Calculations on the complex formed by the hydrogen interstitial and a magnesium substitutional on boron (H<sub>i</sub>–Mg<sub>B</sub>) in cubic BN (charge +1, spin 1/2, about Cs symmetry, nucleus: N with 4 B at 1.55 to 1.57 Å, 2.36 Å from the atom with the most spin, mean of 2 alike) with DFT-HSE06 (remark: probably depends on the cell's size) yield a net p spin on the atom (in its PAW sphere) of 0.051 electrons.